Computed values

- Ca2IrNi (R3m): DFT (LDA) N(E) within ~0.2 eV of EF 1.158 states/eV per atom, average Fermi velocity 2.121 10⁵ m/s, largest on-site spin moment 0.000 μ_B
- scheelite-type BaMoO4 (I41/a), +0.8% uniaxial strain along [100]: DFT-r2SCAN c 12.73 angstrom, density ρ 4.899 g/cm^3, mean NN distance 1.934 angstrom, distance from barium to the closest atom in its first coordination shell 2.744 angstrom, longest center-to-vertex distance in the Ba coordination polyhedron 2.796 angstrom, average transverse strain -0.307 %; vs measured: unstrained BaMoO4 (tetragonal, I41/a): a = 5.57, c = 12.786 Å, density 5.01 g/cm³ (298 K)
- In2Ga3NAs4 (R3m), +3% equibiaxial strain in (0001): DFT-PBEsol volume 23 Å^3/atom
- HfZrTaNb5S12 (P1): DFT-HSE06 density ρ 5.096 g/cm^3, mean NN distance 2.434 angstrom, lattice parameter a 7.810 angstrom, b-axis length 7.810 angstrom, c 7.815 angstrom, mean interatomic distance between zirconium and its 6 nearest neighbouring atoms 2.519 angstrom
- AgAuBr2Cl2 (P-1), -1.5% biaxial strain in the (001) plane: rVV10 volume 26 Å^3/atom
- InGa3Al2P4As2 (Cm): GFN1-xTB (tight binding) volume 23 Å^3/atom
- SnPb6S3Te4 (Cm): r2SCAN0 calculated min. direct gap 1.705 eV
- Al5As2Sb3 (I-4m2): MS0 volume 27 Å^3/atom
- Cd3HgSe3Te (P3m1): DFT (LDA) volume 29 Å^3/atom
- B3PAsSb (P3m1), P = 4 GPa: PET-MAD-S 1.6 (machine-learned potential) (remark: without LO-TO splitting) ω_max(Γ) 815 cm-1
- HfNCl (Pmmn): r2SCAN+rVV10 volume 19 Å^3/atom
- Ru2Ga2Ge (P-3m1): MACE-MPA-0 (machine-learned potential) (remark: without LO-TO splitting) ω_max(Γ) 232 cm-1
- Ba2LaTaO6 (C2/m): PET-OMAD-S (machine-learned potential) volume 16 Å^3/atom
- ZnZr3N4 (I4/mmm): r2SCAN+D3(BJ)+SOC volume 12 Å^3/atom
- Zr2Ge (I4/mcm): r2SCAN+rVV10 N(E) within ~0.2 eV of EF 0.435 states/eV per atom
- MgTaPt2 (Pmm2): PET-OMAD-S (machine-learned potential) lowest ω_opt(Γ) (< 0 if imaginary) 76.03 cm-1
- LaPtGe (P63/mmc): DFT-r2SCAN volume 23 Å^3/atom
- Sr2SSe (P4/mmm), -1.5% equibiaxial strain in (110): optB86b-vdW volume 28 Å^3/atom
- Ga6As5Sb (P-4m2): B3PW91 calculated min. direct gap 1.280 eV
- In7N2P4As (R3m), -2.25% axial strain in the [11-20] direction: DFT-r2SCAN lowest ω_opt(Γ) (< 0 if imaginary) 28.23 cm-1
- Mg3HgTe4 (Pm): DFT-PBEsol formation energy per atom -0.6 eV per atom
- MoSiC2 (P63mc): SevenNet-l3i5 (machine-learned potential) elastic constant C44 29.44 GPa, νH 0.391, vL (polycrystal) 8.186 km/s, polycrystalline transverse sound velocity 3.467 km/s, elastic-constant Debye temperature TD 516.4 K
- Nb5Ga (P2/m): HISS (remark: without LO-TO splitting) ω_max(Γ) 253 cm-1
- Ag3VTe4 (P-43m): DFT (LDA) lowest ω_opt(Γ) (< 0 if imaginary) 38.52 cm-1